| formula | case | functional | remark | Fermi level, counted upwards from the conduction band minimum, at which the ion takes two electrons and parts into a neutral O vacancy and a distant ion (charge +1) [eV] |
|---|---|---|---|---|
| substitutional F on the O site in amorphous In-Ga-O (In:Ga = 3:1) | O site, originally CN = 3 with r(O–In) = 2.14, 2.19, 2.28 Å | DD-PBE0 | a learned potential made the glass; not checked against measurements; one site in one model | 0.65 |
| substitutional Cl on the O site in amorphous In-Zn-O (In:Zn = 1:1) | site: O, original coordination: 4 In (2.10, 2.14, 2.17, 2.18 Å) | r²SCAN | a learned potential made the glass; not checked against measurements; one site in one model | 0.68 |
| fluorine-on-oxygen substitutional defect in amorphous indium-gallium-zinc oxide (In:Ga:Zn molar ratio of 2:3:1) | O site, originally CN = 4 with r(Ga–O) = 1.94, 2.06 Å and r(In–O) = 2.23, 2.37 Å | HSE | a learned potential made the glass; not checked against measurements; one site in one model | 0.84 |
| substitutional Cl on the O site in amorphous In-Zn-O (In:Zn = 2:1) | mean of the values at the individual sites | DD-PBE0 | a learned potential made the glass; not checked against measurements; the sites that gave a value needn't be typical; some of the neutral vacancies are shallow in r2SCAN, and may ionise in a larger cell | 0.56 |
| F on O's site in amorphous In-Ga-Zn oxide (In:Ga:Zn = 3:2:1) | at an O site originally bonded to Ga at 2.00 Å, In at 2.15 Å, In at 2.17 Å, In at 2.23 Å | r²SCAN | a learned potential made the glass; not checked against measurements; one site in one model | 1.05 |
| Cl_O in a-InGaZnO₄ (cooling rate 3 K/ps) | nearest neighbors of the original O atom: Ga (1.85 Å), Zn (1.96 Å), In (2.16 Å), In (2.38 Å) | HISS | a learned potential made the glass; not checked against measurements; one site in one model | 0.10 |
| fluorine-on-oxygen substitutional defect in amorphous indium-gallium-zinc oxide (In:Ga:Zn molar ratio of 1:2:1) | O site originally coordinated by three Zn at 1.93, 1.94 and 2.01 Å and one Ga at 2.02 Å | HSE06 (relaxed in HSE06) | a learned potential made the glass; not checked against measurements; one site in one model | 0.67 |
| substitutional F on the O site in amorphous Ga-Zn-O (Ga:Zn = 1:5) | site: O, original coordination: 4 Zn (1.89, 1.94, 1.96, 2.19 Å) | HSE | a learned potential made the glass; not checked against measurements; one site in one model | 0.02 |
| chlorine-on-oxygen substitutional defect in amorphous indium-gallium-zinc oxide (In:Ga:Zn molar ratio of 1:3:6) | O site with Ga–O = 1.82 Å and Zn–O = 1.87, 1.94 Å before defect formation | r²SCAN | a learned potential made the glass; not checked against measurements; one site in one model | -0.07 |
| fluorine-on-oxygen substitutional defect in amorphous indium-gallium-zinc oxide (In:Ga:Zn molar ratio of 2:1:1) | O site, originally CN = 4 with r(Zn–O) = 1.91, 1.95 Å and r(In–O) = 2.18, 2.28 Å | HISS | a learned potential made the glass; not checked against measurements; one site in one model | 0.65 |
| F on O's site in amorphous In-Ga-Zn oxide (In:Ga:Zn = 1:4:1) | at an O site originally bonded to Ga at 1.81 Å, Ga at 1.91 Å, In at 2.12 Å | HISS | a learned potential made the glass; not checked against measurements; one site in one model | 0.32 |
| chlorine-on-oxygen substitutional defect in amorphous indium-gallium-zinc oxide (In:Ga:Zn molar ratio of 3:1:1) | mean of the values at the individual sites | HSE | a learned potential made the glass; not checked against measurements; some of the neutral vacancies are shallow in r2SCAN, and may ionise in a larger cell | 0.80 |
| chlorine-on-oxygen substitutional defect in amorphous indium-gallium-zinc oxide (In:Ga:Zn molar ratio of 1:1:2) | O site with Ga–O = 1.90 Å, Zn–O = 2.08, 2.25 Å and In–O = 2.09 Å before defect formation | HSE06 (relaxed in HSE06) | a learned potential made the glass; not checked against measurements; one site in one model; a lower form exists; includes a lasting rearrangement of the glass | -0.05 |
| F on O's site in amorphous In-Zn oxide (In:Zn = 1:3) | at an O site originally bonded to Zn at 1.95 Å, Zn at 1.98 Å, Zn at 2.01 Å, In at 2.22 Å | HISS | a learned potential made the glass; not checked against measurements; one site in one model | 0.27 |
| fluorine substituting for oxygen in amorphous Ga₂O₃ | O site, originally CN = 3 with r(O–Ga) = 1.79, 1.86, 1.98 Å | DD-PBE0 | a learned potential made the glass; not checked against measurements; one site in one model | -0.91 |
| F on O's site in amorphous In-Ga oxide (In:Ga = 1:1) | at an O site originally bonded to Ga at 1.83 Å, In at 2.09 Å, In at 2.10 Å | HISS | a learned potential made the glass; not checked against measurements; one site in one model; includes a lasting rearrangement of the glass | 0.65 |